Simulation summary

When a surface Ru atom (bonded to 9 Ru, and to N of the adsorbate; 1.1 Å below the adsorbate-free surface's top heavy atom) beside intact adsorbed HNEtMe on O-precovered Ru(0001) (0.25 ML, hcp sites, 2×2) (at a coverage of 0.99/nm²) is calculated with r2SCAN+rVV10, the shortest bond length Ru-Ru is 2.61 Å, the longest bond length Ru-Ru is 2.73 Å and the bond length Ru-N (to the adsorbate) is 2.28 Å.